Computed values

| Crystal | Symmetry | System | Theory | Remark | me* [m₀] | expt. |
|---|---|---|---|---|---|---|
| Ga2PAs | Cm | - | LDA | - | 0.07 | - |
| ordered Hf0.5Ti0.5O2 | P4/nbm | - | PBEsol | doubtful | 3.16 | - |
| GeSc4Te7 | P-3m1 | +1.6% biaxial strain in the (0001) plane, other dimensions held | vdW-DF-cx | - | 0.70 | - |
| GePb3SSe2Te | - | 2D sheet, uniaxial strain of -0.75% parallel to the shortest primitive vector | PBE | - | 0.16 | - |
| zirconium disulfide | Pca2_1 | - | rev-vdW-DF2 | - | 0.83 | - |
| Ag2H6O10SSe | P1 | - | r2SCAN | - | 0.56 | - |
| Al2GaN3 | P3m1 | - | PBEsol | doubtful | 0.25 | - |
| ordered Mg0.4Zn0.6O | Imm2 | +2% axial strain along [100] at fixed cross-section | PBE+D3(BJ) | - | 0.24 | - |
| hawleyite (cadmium sulfide) | - | - | PBE | - | 0.12 | CdS (phase not stated): electron mass 0.21 m_e (weighted average over directions) |
| ordered Ga0.5Al0.5N | P3m1 | [0001] axis strained uniaxially by +1% | PBEsol | - | 0.24 | - |
| orthorhombic zinc germanium nitride | Pna2_1 | biaxially strained by +1.5% in the (001) plane | PBEsol | - | 0.17 | - |
| ordered Ge0.25Si0.75 | Cm | [001] axis strained uniaxially by +2% | RPBE | - | 0.26 | - |